Q: What does ωB97M-V//ωB97X-D3(BJ) give for the gas-phase dissociative ionization e⁻ + YH(OiPr)2 → YH(OiPr) + OiPr⁺ (rearranged) + 2 e⁻ (remark: not checked against measurements)?
A: The thermochemical threshold energy at 0 K is 10.60 eV.

Task: estimate the r²SCAN result for a Zn atom (bonded to 4 O at 1.89 to 2.07 Å) in amorphous Ga-Zn oxide (Ga:Zn = 1:1) (defect-free, quenched sample 7) (remark: such values missed their lab check; a learned potential made the glass).
Answer: quadrupole coupling C_Q of ⁶⁷Zn 23.7 MHz and field-gradient asymmetry η 0.73